First-principles data

r2SCAN meta-GGA run on Sr₆Au₂N₃Cl (space group P3̄m1) finished: electron band mass = 0.36 m0